Computed values

compound; space group; theory; a_exc (Wannier-Mott) [Å]; excitonic binding energy E_B from the Mott–Wannier model [eV]
wurtzite-kesterite Cu2ZnSnS4; -; the Wannier-Mott model (on r²SCAN's masses and permittivity); 53.8; 0.015
chalcopyrite CuGaTe2; I-42d; the Wannier-Mott model (on r²SCAN's masses and permittivity); 114.6; 0.005
CsAlTe2; I-4m2; the Wannier-Mott model (on r²SCAN's masses and permittivity); 16.5; 0.080
KLi2P; Pmmn; the Wannier-Mott model (on r²SCAN's masses and permittivity); 12.6; 0.114
InGa2P4H3; Cmc21; the Wannier-Mott model (on r²SCAN's masses and permittivity); 27.7; 0.035
CaB2C2; I4/mcm; the Wannier-Mott model (on r²SCAN's masses and permittivity); 12.0; 0.050
defect chalcopyrite ZnGa2Te4; -; the Wannier-Mott model (on r²SCAN's masses and permittivity); 45.8; 0.018
monoclinic GaTe; C2/m; the Wannier-Mott model (on r²SCAN's masses and permittivity); 28.0; 0.030
SrCuTeF; P4/nmm; the Wannier-Mott model (on r²SCAN's masses and permittivity); 13.8; 0.088
Ba2CuAsF2; P6_3/mmc; the Wannier-Mott model (on r²SCAN's masses and permittivity); 19.0; 0.064
Zn2SeIBr; Imm2; the Wannier-Mott model (on r²SCAN's masses and permittivity); 15.1; 0.103
HgICl; Pmm2; the Wannier-Mott model (on r²SCAN's masses and permittivity); 13.5; 0.114
HgBr2; P4_2/nmc; the Wannier-Mott model (on r²SCAN's masses and permittivity); 13.4; 0.119
kesterite Cu2CdGeS4; -; the Wannier-Mott model (on r²SCAN's masses and permittivity); 44.4; 0.019
CuBeGaTe3; C222_1; the Wannier-Mott model (on r²SCAN's masses and permittivity); 26.0; 0.029
Cu2GaTe2I; I-4m2; the Wannier-Mott model (on r²SCAN's masses and permittivity); 68.3; 0.011
ZnAl2Se4; Fd-3m; the Wannier-Mott model (on r²SCAN's masses and permittivity); 20.5; 0.050
RbAuO; I4/mmm; the Wannier-Mott model (on r²SCAN's masses and permittivity); 4.6; 0.437
Ca3SiH2; Cmcm; the Wannier-Mott model (on r²SCAN's masses and permittivity); 28.8; 0.024
KGeH3; R3m; the Wannier-Mott model (on r²SCAN's masses and permittivity); 6.5; 0.366
AcInN2; P6_3/mmc; the Wannier-Mott model (on r²SCAN's masses and permittivity); 50.5; 0.015
tetragonal Na3SbS4; -; the Wannier-Mott model (on r²SCAN's masses and permittivity); 5.9; 0.277
CuGa2PSe2; I-4m2; the Wannier-Mott model (on r²SCAN's masses and permittivity); 74.4; 0.010
wurtz-kesterite Li2ZnSnSe4; -; the Wannier-Mott model (on r²SCAN's masses and permittivity); 14.0; 0.095
NaSnI3; R3c; the Wannier-Mott model (on r²SCAN's masses and permittivity); 16.1; 0.078
MgSnN2; Pmc2_1; the Wannier-Mott model (on r²SCAN's masses and permittivity); 23.8; 0.055
WMo2Se4S2; P-6m2; the Wannier-Mott model (on r²SCAN's masses and permittivity); 14.5; 0.048
HgCdGeTe4; I-4; the Wannier-Mott model (on r²SCAN's masses and permittivity); 91.9; 0.007
MgIn2Se4; Fd-3m; the Wannier-Mott model (on r²SCAN's masses and permittivity); 20.6; 0.051
sulvanite-type Cu3NbSe4; -; the Wannier-Mott model (on r²SCAN's masses and permittivity); 4.6; 0.238
LiInTe2; P-4m2; the Wannier-Mott model (on r²SCAN's masses and permittivity); 31.2; 0.035
Mg2CdAs2; I-42d; the Wannier-Mott model (on r²SCAN's masses and permittivity); 65.4; 0.012